Calculated properties

formula & symmetry & theory & result \\
\hline
Sn₂SeS₃ & Pm, monoclinic & r2SCAN+rVV10 & average Sn Bader charge 1.61 e; average Se Bader charge -0.67 e; average S Bader charge -0.85 e \\
La₂Pd₄AgP₃ & P4̄m2, tetragonal & DFT-r2SCAN & 5d-projected local density of states at the Fermi level per eV per lanthanum atom 0.45; 4f-projected local density of states at the Fermi level per eV per lanthanum atom 0.095; 4d-projected local density of states at the Fermi level per eV per palladium atom 0.32; 4d-projected local density of states at the Fermi level per eV per silver atom 0.050; 3p-projected local density of states at the Fermi level per eV per phosphorus atom 0.44 \\
ZrAu5 & C2/m & DFT-r2SCAN & ε1 at 633 nm 3.6; ε″(633 nm) 14 \\
RbTl₂CrCl₆ & P2₁/c, monoclinic & r2SCAN+U+rVV10 & heat of formation -1.49 eV/atom \\
Ti₆GeC₃ & P2₁/m, monoclinic & DFT-r2SCAN & reflectivity at 450 nm 43 %; reflectivity at 550 nm 45 %; reflectivity at 633 nm 48 %; reflectivity at 650 nm 49 % \\
V₁₂CrSn₃ & Pmmm, orthorhombic & DFT-r2SCAN & C44 60.7 GPa; C55 46.3 GPa; C66 60.7 GPa \\
La₂Rh₂Zn₁₅ & R3̄m, rhombohedral & DFT-r2SCAN & average La Bader charge 1.44 e; average Rh Bader charge -0.69 e; average Zn Bader charge -0.10 e \\
OsC₃O₃I₂ & C2/m, monoclinic & r2SCAN + SOC & valence-band spin splitting Δv 0.00 meV; VB spin-splitting coefficient α 0.00 eV Å; conduction-electron spin splitting 0.00 meV; spin-splitting coefficient αCB 0.00 eV Å \\
Ti₂Ni₂In & P4/mbm, tetragonal & DFT-r2SCAN & product of resistivity and electron mean free path along the least favourable axis 35.8 ×10⁻¹⁶ Ω m² \\
KMoTeO6 & P-31c & DFT-HSE06 & largest magnitude of the magnetisation integrated over one Mo-centred atomic sphere 0.49 Bohr magnetons \\
Sr₃In₉Ga₂ & Immm, orthorhombic & DFT-r2SCAN & ε1 at 633 nm -8.1; ε″(633 nm) 25 \\
Ba3Pt4Ga2 & C2/m & DFT-r2SCAN & total DOS at the Fermi energy calculated with SOC 0.43 per eV per atom \\
BaAuSn₃ & I4mm, tetragonal & DFT-r2SCAN & product of resistivity and electron mean free path along the least favourable axis 75.4 ×10⁻¹⁶ Ω m² \\
La₂YIr₄Ge₃ & P4̄m2, tetragonal & DFT-r2SCAN & plasma frequency 3.19 eV; RMS Fermi velocity 4.10 ×10⁵ m/s; λ × ρ0 20.5 ×10⁻¹⁶ Ω m²; lowest plasma frequency ωp 3.07 eV; maximum plasma frequency 3.25 eV; figure of merit ρλ along the optimal transport axis 18.8 ×10⁻¹⁶ Ω m² \\
RhPd2Pt5 & Fmmm & DFT-r2SCAN & average Bader volume per Rh atom 13.6 Å^3; average Bader volume per Pd atom 13.8 Å^3; average Bader volume per Pt atom 15.9 Å^3 \\
TlHgVO5 & C2/c & r2SCAN + SOC & valence-band spin splitting Δv 0.00 meV; VB spin-splitting coefficient α 0.00 eV Å; conduction-electron spin splitting 0.00 meV; spin-splitting coefficient αCB 0.00 eV Å \\
BaMgS₂ & P2₁/c, monoclinic & r2SCAN+rVV10 & electron mass 13° off the [101̄] direction 0.60 m_0; electron mass 18° off the [101] direction 0.91 m_0; electron m* (∥ b) 3.2 m_0 \\
NiIr₂Cu & P4mm, tetragonal & DFT-r2SCAN & Ni magnetic moment 0.48 Bohr magnetons \\
Cs₂RbPb₂I₇ & I4/mmm, tetragonal & r2SCAN+rVV10 & Pb 6p orbital occupancy per atom 1.7; I 5p orbital occupancy per atom 5.5; mean energy of the filled iodine 5p states measured from the valence band edge -1.64 eV \\
Ni₆PdPt₃ & P2₁/m, monoclinic & DFT-r2SCAN & average Ni Bader charge 0.31 e; average Pd Bader charge -0.23 e; average Pt Bader charge -0.55 e \\
YNiPt₂ & P4/mmm, tetragonal & DFT-r2SCAN & d ln μ/d ln V of the magnetic moment μ 1.25; bulk modulus (K) 166 GPa \\
Zr6Ge2B & P-62m & DFT-r2SCAN & average Bader volume per Zr atom 17.3 Å^3; average Bader volume per Ge atom 25.2 Å^3; average Bader volume per B atom 17.3 Å^3 \\
C₅H₅CuIN₃O₂ & P2₁/c, monoclinic & DFT-HSE06 & calculated VBM–CBM gap 1.29 eV \\
Na₄HoSc₃Se₈ & R3̄m, rhombohedral & DFT-r2SCAN & electron effective mass for density of states calculations 1.6 m_0; conduction-band effective DOS at 300 K 4.9e+19 cm⁻³; energy separation between the two lowest conduction bands 0.00 eV; hole effective mass 0.64 m_0; valence band DOS mass 1.4 m_0; effective density of states in the valence band at 300 K 4.2e+19 cm⁻³ \\